GeH₂⁻ + SiH₃⁺ ion-pair channel of gas-phase GeH₂(SiH₃) under electron impact / PBE0-D3(BJ)//ωB97X-D3(BJ) (remark: not checked against measurements) / 0 K thermochemical limit for the reaction: 9.22 eV
gas-phase reaction e + CH₂F → CHF + H⁺ + 2e / r2SCAN-D4//ωB97X-D3(BJ) (remark: not checked against measurements) / 0 K thermochemical limit for the reaction: 17.85 eV
gas-phase dissociative ionization e⁻ + TiCp(OMe)3 → TiCp(OMe)2 + OCH3⁺ (rearranged) + 2 e⁻ / PBE0-D3(BJ)//ωB97X-D3(BJ) (remark: not checked against measurements) / 0 K thermochemical limit for the reaction: 10.72 eV
gas-phase dissociative ionization e⁻ + Se(NEtMe)(OH) → Se(NEtMe) + OH⁺ + 2 e⁻ / ωB97M-V//ωB97X-D3(BJ) (remark: not checked against measurements) / 0 K thermochemical limit for the reaction: 15.55 eV
the gas-phase dissociative ionization e⁻ + SbH2(SMe) → SbH(SMe) + H⁺ + 2 e⁻ / PBE0-D3(BJ)//ωB97X-D3(BJ) (remark: not checked against measurements) / 0 K thermochemical limit for the reaction: 16.19 eV
electron-impact ion-pair formation from gas-phase ZrClI giving ZrI⁺ and Cl⁻ / B2GP-PLYP-D3(BJ)//ωB97X-D3(BJ) (remark: not checked against measurements) / 0 K thermochemical limit for the reaction: 8.22 eV
gas-phase ion-pair formation e⁻ + VO(OMe) → V(OMe)⁺ + O⁻ + e⁻ / PBE0-D3(BJ)//ωB97X-D3(BJ) (remark: not checked against measurements) / 0 K thermochemical limit for the reaction: 11.31 eV
gas-phase dissociative ionization e⁻ + SnMe(NH2)3 → Sn(NH2)3⁺ + CH3 + 2 e⁻ / CCSD(T)//ωB97X-D3(BJ) (remark: not checked against measurements; a structure keeps a stray imaginary mode) / 0 K thermochemical limit for the reaction: 9.44 eV
the gas-phase dissociative electron attachment e⁻ + TiCl3(OSiH3) → TiCl3 + SiH3O⁻ / ωB97M-V//ωB97X-D3(BJ) (remark: not checked against measurements; unsure, as CCSD(T) disagrees) / 0 K thermochemical limit for the reaction: 1.33 eV
the gas-phase dissociative electron attachment e⁻ + RuH(PF3)2 → RuH(PF3) + PF3⁻ / PBE0-D3(BJ)//ωB97X-D3(BJ) (remark: not checked against measurements) / 0 K thermochemical limit for the reaction: 1.92 eV
Cl-loss channel forming SiHCl₂SiCl₂⁻ in DEA to gaseous Si₂HCl₅, parent molecule: pentachlorodisilane / CCSD(T)//ωB97X-D3(BJ) (remark: not checked against measurements) / 0 K thermochemical limit for the reaction: 1.60 eV
the gas-phase dissociative ionization e⁻ + Si(CF3)F → SiF⁺ + CF3 + 2 e⁻ / ωB97M-V//ωB97X-D3(BJ) (remark: not checked against measurements) / 0 K thermochemical limit for the reaction: 10.29 eV
electron-impact dissociative attachment of RhI(CO)₃ gas forming Rh(CO)₃ and I⁻ / r2SCAN-D4//ωB97X-D3(BJ) (remark: not checked against measurements) / 0 K thermochemical limit for the reaction: -0.30 eV
gas-phase ion-pair formation e⁻ + SiMeI → SiMe⁺ + I⁻ + e⁻ / PBE0-D3(BJ)//ωB97X-D3(BJ) (remark: not checked against measurements) / 0 K thermochemical limit for the reaction: 7.24 eV
the gas-phase dissociative electron attachment e⁻ + ZnMe(OSiMe3) → Zn(OSiMe3)⁻ + CH3 / B2GP-PLYP-D3(BJ)//ωB97X-D3(BJ) (remark: not checked against measurements) / 0 K thermochemical limit for the reaction: 1.30 eV
gas-phase dissociative ionization e⁻ + Si(OH)(OtBu) → Si(OtBu) + OH⁺ + 2 e⁻ / ωB97M-V//ωB97X-D3(BJ) (remark: not checked against measurements) / 0 K thermochemical limit for the reaction: 18.35 eV
gas-phase dissociative ionization e⁻ + CF3C≡CH → CF3 + C2H⁺ + 2 e⁻, parent molecule: 3,3,3-trifluoropropyne / ωB97M-V//ωB97X-D3(BJ) / 0 K thermochemical limit for the reaction: 16.95 eV
MnF₃⁺ + F + 2e⁻ channel in electron ionization of gaseous MnF₄ / ωB97M-V//ωB97X-D3(BJ) (remark: not checked against measurements) / 0 K thermochemical limit for the reaction: 14.18 eV
gas-phase dissociative attachment (e + SiH₂(NH₂)₂ → NH₂ + SiH₂(NH₂)⁻) / CCSD(T)//ωB97X-D3(BJ) (remark: not checked against measurements) / 0 K thermochemical limit for the reaction: 3.57 eV
gas-phase dissociative electron attachment e⁻ + Hf(CH2Ph)Cl3 → HfCl3 + CH2Ph⁻ / B2GP-PLYP-D3(BJ)//ωB97X-D3(BJ) (remark: not checked against measurements) / 0 K thermochemical limit for the reaction: 2.30 eV
the gas-phase dissociative ionization e⁻ + Ti(iPr)(OMe)3 → Ti(iPr)(OMe)2⁺ (rearranged) + OCH3 + 2 e⁻ / ωB97M-V//ωB97X-D3(BJ) (remark: not checked against measurements) / 0 K thermochemical limit for the reaction: 10.41 eV
gas-phase dissociative electron attachment e⁻ + SnH2(NHMe2) → SnH(NHMe2)⁻ (as loosely held pieces) + H / r2SCAN-D4//ωB97X-D3(BJ) (remark: not checked against measurements) / 0 K thermochemical limit for the reaction: 2.03 eV
gas-phase ion-pair formation e⁻ + tBuOH → (CH3)2COH⁺ + CH3⁻ + e⁻, parent molecule: tert-butanol / PBE0-D3(BJ)//ωB97X-D3(BJ) (remark: not checked against measurements) / 0 K thermochemical limit for the reaction: 9.67 eV
RuF⁺ + CO + 2e⁻ channel in electron ionization of gas-phase RuF(CO) / r2SCAN-D4//ωB97X-D3(BJ) (remark: not checked against measurements) / 0 K thermochemical limit for the reaction: 10.62 eV
the gas-phase dissociative electron attachment e⁻ + AlF2Br → AlF2⁻ + Br / r2SCAN-D4//ωB97X-D3(BJ) (remark: not checked against measurements) / 0 K thermochemical limit for the reaction: 2.45 eV
gas-phase ion-pair formation e⁻ + AsHPh → AsH⁻ + Ph⁺ + e⁻ / r2SCAN-D4//ωB97X-D3(BJ) (remark: not checked against measurements) / 0 K thermochemical limit for the reaction: 10.15 eV
gas-phase reaction e + RuH₂Cl₂ → RuH₂Cl + Cl⁺ + 2e / CCSD(T)//ωB97X-D3(BJ) (remark: not checked against measurements; a species has a lower, rearranged form) / 0 K thermochemical limit for the reaction: 16.69 eV
gas-phase dissociative electron attachment e⁻ + C6H5Cl → Ph⁻ + Cl, parent molecule: chlorobenzene / ωB97M-V//ωB97X-D3(BJ) (remark: not checked against measurements) / 0 K thermochemical limit for the reaction: 3.09 eV
gas-phase dissociative electron attachment e⁻ + Mo(NtBu)Me2 → Mo(NtBu)Me⁻ + CH3 / r2SCAN-D4//ωB97X-D3(BJ) (remark: not checked against measurements) / 0 K thermochemical limit for the reaction: 1.89 eV
gas-phase ion-pair formation e⁻ + La(iPrCp)2 → La(iPrCp)⁺ (rearranged) + iPrCp⁻ + e⁻ / ωB97M-V//ωB97X-D3(BJ) (remark: not checked against measurements) / 0 K thermochemical limit for the reaction: 7.12 eV
gas-phase dissociative electron attachment e⁻ + TaCl4(NHMe) → TaCl3(NHMe) + Cl⁻ / ωB97M-V//ωB97X-D3(BJ) (remark: not checked against measurements) / 0 K thermochemical limit for the reaction: 0.19 eV
gas-phase dissociative ionization e⁻ + SiH2(vinyl) → SiH2 + C2H3⁺ + 2 e⁻ / PBE0-D3(BJ)//ωB97X-D3(BJ) (remark: not checked against measurements) / 0 K thermochemical limit for the reaction: 12.05 eV